Zn on Hf's site near the interface of amorphous HfO2 on amorphous InGa3Zn2O8, 2.5 Å into the amorphous HfO2 from interface 2, at a site bonded to 6 O; HISS (remark: one site in one model; includes a wider rearrangement of the stack; involves a charge at which the stack's own anions bond to each other; the same calculation in HSE06 missed its lab check); thermodynamic transition level ε(+3/+2) relative to the valence band maximum of amorphous InGa3Zn2O8: 1.36 eV